LC-ωPBE-D3(BJ)/SMD//B3LYP-D4 with no outer waters and a literature proton hydration energy predicts that the aqueous half-reaction [MoOF2(OH)(H2O)2] + e⁻ ⇌ [MoF2(OH)3(H2O)]⁻ (remark: the same calculation in ωB97M-V/SMD missed its lab check; the method's mean absolute error on like measurements is 0.44 V; a structure keeps a stray imaginary mode) has a standard potential E° vs. SHE of -0.46 V.
PBE0-D3(BJ)/SMD//B3LYP-D4 with 12 explicit outer waters gives the 1e⁻ reduction of aqueous [Ru(C6H4O2)(H2O)4]⁺ (ligand, in any protonation state: catecholate) (remark: the method's mean absolute error on like measurements is 0.19 V) a standard potential E° vs. SHE of -0.24 V.
r2SCAN-D4/SMD//B3LYP-D4 with 12 explicit outer waters gives the aqueous half-reaction [RuF2(H2O)4]²⁺ + e⁻ ⇌ [RuF2(H2O)4]⁺ (remark: the method's mean absolute error on like measurements is 0.30 V; a structure keeps a stray imaginary mode) a standard potential E° vs. SHE of 0.75 V.
LC-ωPBE-D3(BJ)/SMD//B3LYP-D4 with no outer waters gives the aqueous half-reaction [Ge(OH)4] + 2 H⁺ + 2 e⁻ ⇌ [Ge(OH)2(H2O)] + H2O (remark: the same calculation in ωB97M-V/SMD missed its lab check; the method's mean absolute error on like measurements is 0.44 V) a standard potential E° vs. SHE of -0.41 V.
ωB97M-V/SMD//B3LYP-D4 with 12 explicit outer waters plus a DLPNO-CCSD(T) correction found without them predicts that the aqueous half-reaction [SnF3(H2O)3]⁺ + 2 e⁻ ⇌ [SnF3]⁻ + 3 H2O (remark: the method's mean absolute error on like measurements is 0.09 V) has a standard potential E° vs. SHE of -0.02 V.
ωB97M-V/C-PCM//B3LYP-D4 with no outer waters and a literature proton hydration energy predicts that the aqueous half-reaction [SnF2(H2O)4]²⁺ + 2 e⁻ ⇌ [SnF2(H2O)] + 3 H2O (remark: the same calculation in ωB97M-V/SMD missed its lab check) has a standard potential E° vs. SHE of 1.17 V.
ωB97M-V/SMD//B3LYP-D4 with 12 explicit outer waters gives the aqueous half-reaction [Cu(C6H5O7)(H2O)3]⁻ + e⁻ ⇌ [Cu(C6H5O7)(H2O)]²⁻ + 2 H2O (ligand, in any protonation state: citrate) (remark: the method's mean absolute error on like measurements is 0.19 V) a standard potential E° vs. SHE of -0.32 V.
ωB97M-V/C-PCM//B3LYP-D4 with no outer waters and a literature proton hydration energy predicts that the aqueous half-reaction [Cu(C4H4NO2)(H2O)4]⁺ + e⁻ ⇌ [Cu(C4H4NO2)(H2O)] + 3 H2O (ligand, in any protonation state: succinimidate) (remark: the same calculation in ωB97M-V/SMD missed its lab check) has a standard potential E° vs. SHE of 0.65 V.
r2SCAN-D4/SMD//B3LYP-D4 with 12 explicit outer waters gives the aqueous half-reaction [RuF6]²⁻ + e⁻ ⇌ [RuF6]³⁻ (remark: the method's mean absolute error on like measurements is 0.30 V) a standard potential E° vs. SHE of -0.07 V.
r2SCAN-D4/SMD//B3LYP-D4 with no outer waters and a literature proton hydration energy predicts that the aqueous half-reaction [MoO2F(OH)(H2O)2] + e⁻ ⇌ [MoOF(OH)3]⁻ + H2O (remark: the same calculation in ωB97M-V/SMD missed its lab check; the method's mean absolute error on like measurements is 0.26 V) has a standard potential E° vs. SHE of -0.31 V.
ωB97M-V/SMD//B3LYP-D4 with no outer waters and a literature proton hydration energy predicts that the aqueous half-reaction [Ir(OH)4(H2O)2] + e⁻ ⇌ [Ir(OH)4(H2O)2]⁻ (remark: this method missed its lab check; the method's mean absolute error on like measurements is 0.49 V) has a standard potential E° vs. SHE of 0.18 V.
PBE0-D3(BJ)/SMD//B3LYP-D4 with 12 explicit outer waters predicts that the aqueous half-reaction [MoO2(OH)(H2O)3]⁺ + e⁻ ⇌ [MoO(OH)3(H2O)] + H2O (remark: the method's mean absolute error on like measurements is 0.19 V) has a standard potential E° vs. SHE of 0.19 V.
ωB97M-V/SMD//B3LYP-D4 with no outer waters and a literature proton hydration energy predicts that the aqueous half-reaction [Cu(NCS)(H2O)5]⁺ + e⁻ ⇌ [Cu(NCS)(H2O)3] + 2 H2O (ligand, in any protonation state: thiocyanate) (remark: this method missed its lab check; the method's mean absolute error on like measurements is 0.49 V) has a standard potential E° vs. SHE of 0.75 V.
LC-ωPBE-D3(BJ)/SMD//B3LYP-D4 with no outer waters and a literature proton hydration energy predicts that the aqueous half-reaction [Ir(NH3)(H2O)5]⁴⁺ + e⁻ ⇌ [Ir(NH3)(H2O)5]³⁺ (remark: the same calculation in ωB97M-V/SMD missed its lab check; the method's mean absolute error on like measurements is 0.44 V) has a standard potential E° vs. SHE of 2.99 V.
PBE0-D3(BJ)/SMD//B3LYP-D4 with no outer waters and a literature proton hydration energy predicts that the aqueous half-reaction [MnCl(H2O)5]²⁺ + e⁻ ⇌ [MnCl(H2O)5]⁺ (remark: the same calculation in ωB97M-V/SMD missed its lab check; the method's mean absolute error on like measurements is 0.38 V) has a standard potential E° vs. SHE of 1.89 V.
PBE0-D3(BJ)/SMD//B3LYP-D4 with 12 explicit outer waters predicts that the aqueous half-reaction [Ni(OH)3(H2O)3] + H⁺ + e⁻ ⇌ [Ni(OH)2(H2O)4] (remark: the method's mean absolute error on like measurements is 0.19 V) has a standard potential E° vs. SHE of 2.06 V.
r2SCAN-D4/SMD//B3LYP-D4 with 12 explicit outer waters gives the aqueous half-reaction [Fe(C5H7O2)(H2O)4]²⁺ + e⁻ ⇌ [Fe(C5H7O2)(H2O)4]⁺ (ligand, in any protonation state: acetylacetonate) (remark: the method's mean absolute error on like measurements is 0.30 V) a standard potential E° vs. SHE of 0.16 V.
r2SCAN-D4/SMD//B3LYP-D4 with no outer waters and a literature proton hydration energy predicts that the aqueous half-reaction [RuO2(OH)(H2O)2]⁺ + H2O + 2 e⁻ ⇌ [Ru(OH)5(H2O)]⁻ (remark: the same calculation in ωB97M-V/SMD missed its lab check; the method's mean absolute error on like measurements is 0.26 V; a closed shell was kept, though an open one is lower) has a standard potential E° vs. SHE of 0.64 V.
r2SCAN-D4/SMD//B3LYP-D4 with 12 explicit outer waters gives the aqueous half-reaction [MoOCl2(OH)(H2O)2] + H⁺ + e⁻ ⇌ [MoOCl2(H2O)3] (remark: the method's mean absolute error on like measurements is 0.30 V) a standard potential E° vs. SHE of -0.47 V.
PBE0-D3(BJ)/SMD//B3LYP-D4 with no outer waters and a literature proton hydration energy predicts that the aqueous half-reaction [MoOCl(OH)2(H2O)2] + e⁻ ⇌ [MoCl(OH)4(H2O)]⁻ (remark: the same calculation in ωB97M-V/SMD missed its lab check; the method's mean absolute error on like measurements is 0.38 V) has a standard potential E° vs. SHE of -0.64 V.
PBE0-D3(BJ)/SMD//B3LYP-D4 with 12 explicit outer waters predicts that the aqueous half-reaction [MoCl3(OH)(H2O)2] + e⁻ ⇌ [MoCl3(OH)(H2O)2]⁻ (remark: the method's mean absolute error on like measurements is 0.19 V) has a standard potential E° vs. SHE of 0.23 V.
PBE0-D3(BJ)/SMD//B3LYP-D4 with no outer waters predicts that the aqueous half-reaction [MoCl2(OH)3(H2O)]⁻ + H⁺ + e⁻ ⇌ [MoCl2(OH)2(H2O)2]⁻ (remark: the same calculation in ωB97M-V/SMD missed its lab check; the method's mean absolute error on like measurements is 0.38 V) has a standard potential E° vs. SHE of -0.41 V.
LC-ωPBE-D3(BJ)/SMD//B3LYP-D4 with no outer waters and a literature proton hydration energy gives the aqueous half-reaction [CoCl(H2O)5]²⁺ + e⁻ ⇌ [CoCl(H2O)5]⁺ (remark: the same calculation in ωB97M-V/SMD missed its lab check; the method's mean absolute error on like measurements is 0.44 V) a standard potential E° vs. SHE of 2.30 V.
PBE0-D3(BJ)/SMD//B3LYP-D4 with no outer waters and a literature proton hydration energy gives the aqueous half-reaction [Mn(NH3)(H2O)5]³⁺ + H2O + e⁻ ⇌ [Mn(NH3)(H2O)6]²⁺ (remark: the same calculation in ωB97M-V/SMD missed its lab check; the method's mean absolute error on like measurements is 0.38 V) a standard potential E° vs. SHE of 1.70 V.